{"compound": "Mn3AlN", "space_group": "Pm-3m", "method": "r²SCAN", "crystal density [g/cm3]": 5.62, "energy relative to competing phases [meV per atom]": 236, "crystal binding energy relative to isolated atoms [eV/atom]": 4.03, "density of states at the Fermi level [per eV per atom]": 0.23}
{"compound": "Cs2AgGaC6", "space_group": "Amm2, No. 38", "method": "r²SCAN", "crystal density [g/cm3]": 3.76, "energy relative to competing phases [meV per atom]": 489, "crystal binding energy relative to isolated atoms [eV/atom]": 4.88}
{"compound": "Ba2ZrReO6", "space_group": "Fm-3m, No. 225", "method": "r²SCAN", "crystal density [g/cm3]": 7.68, "crystal binding energy relative to isolated atoms [eV/atom]": 6.40}
{"compound": "AlBO3", "space_group": "P21/c", "method": "r²SCAN", "crystal density [g/cm3]": 3.06, "energy relative to competing phases [meV per atom]": 78, "crystal binding energy relative to isolated atoms [eV/atom]": 6.54}
{"compound": "RePN3", "space_group": "C2/c, No. 15", "method": "r²SCAN", "crystal density [g/cm3]": 8.90, "energy relative to competing phases [meV per atom]": -62, "crystal binding energy relative to isolated atoms [eV/atom]": 5.38}
{"compound": "Ba9Ni", "space_group": "R3m, No. 160", "method": "r²SCAN", "crystal density [g/cm3]": 3.62, "crystal binding energy relative to isolated atoms [eV/atom]": 2.32, "density of states at the Fermi level [per eV per atom]": 0.85}
{"compound": "La2CuBr", "space_group": "Fm-3m", "method": "r²SCAN", "crystal density [g/cm3]": 6.70, "energy relative to competing phases [meV per atom]": 322, "crystal binding energy relative to isolated atoms [eV/atom]": 3.84, "density of states at the Fermi level [per eV per atom]": 1.05}
{"compound": "GdBiTe3", "space_group": "R3m", "method": "r²SCAN", "crystal density [g/cm3]": 6.88, "energy relative to competing phases [meV per atom]": 31, "crystal binding energy relative to isolated atoms [eV/atom]": 3.56}
{"compound": "K2SnS3", "space_group": "C2/m", "method": "r²SCAN", "crystal density [g/cm3]": 2.64, "energy relative to competing phases [meV per atom]": 5, "crystal binding energy relative to isolated atoms [eV/atom]": 3.40}
{"compound": "TlSn2SbO8", "space_group": "Immm, No. 71", "method": "r²SCAN+rVV10", "crystal density [g/cm3]": 7.70, "crystal binding energy relative to isolated atoms [eV/atom]": 4.49}
{"compound": "MnZrW2I12", "space_group": "P2/m", "method": "r²SCAN+U+rVV10", "crystal density [g/cm3]": 5.58}
{"compound": "Sc2H", "space_group": "Pmc21, No. 26", "method": "PBE", "crystal density [g/cm3]": 2.93, "energy relative to competing phases [meV per atom]": 9, "crystal binding energy relative to isolated atoms [eV/atom]": 3.83, "density of states at the Fermi level [per eV per atom]": 0.82}
{"compound": "CuCrBr5", "space_group": "C2/m, No. 12", "method": "r²SCAN+rVV10", "crystal density [g/cm3]": 4.76, "crystal binding energy relative to isolated atoms [eV/atom]": 2.95}
{"compound": "Cs3RhPb4", "space_group": "P4/mmm", "method": "r²SCAN", "crystal density [g/cm3]": 5.47, "energy relative to competing phases [meV per atom]": 90, "crystal binding energy relative to isolated atoms [eV/atom]": 2.60, "density of states at the Fermi level [per eV per atom]": 0.68}
{"compound": "CsYMnTe3", "space_group": "Cmcm, No. 63", "method": "r²SCAN+rVV10", "crystal density [g/cm3]": 5.05, "energy relative to competing phases [meV per atom]": -16, "crystal binding energy relative to isolated atoms [eV/atom]": 4.02}
{"compound": "Na2CuCoF6", "space_group": "P1, No. 1", "method": "r²SCAN", "crystal density [g/cm3]": 3.92, "energy relative to competing phases [meV per atom]": 17, "crystal binding energy relative to isolated atoms [eV/atom]": 4.02}